Computed values

orthorhombic TaNaO3 (space group Pnma, orthorhombic) was studied in r2SCAN meta-GGA, where its elastic constant (C44) equals 92.4 GPa, its elastic constant (C55) equals 128 GPa and its elastic constant (C66) equals 93.5 GPa.

Within r2SCAN meta-GGA, Pd4Zr2HfAs4 (space group Pm, monoclinic) is found to have an elastic constant (C44) of 56.2 GPa, an elastic constant (C55) of 49.3 GPa, an elastic constant (C66) of 72.1 GPa, an elastic constant (C15) of 1.2 GPa, an elastic constant (C25) of 1.7 GPa and an elastic constant (C35) of 5.9 GPa.

Within r2SCAN+rVV10, AlSbSe3 (space group Cmc21) (remark: elastically unstable) is found to have an elastic constant (C44) of -3.4 GPa, an elastic constant (C55) of 21.1 GPa and an elastic constant (C66) of -6.8 GPa.

C6H16Br6N4O4Re (space group P-1) was studied in r2SCAN+rVV10, where its elastic constant (C11) equals 38.1 GPa, its elastic constant (C12) equals 12.9 GPa, its elastic constant (C13) equals 12.0 GPa, its elastic constant (C22) equals 35.1 GPa, its elastic constant (C23) equals 10.2 GPa and its elastic constant (C33) equals 21.0 GPa.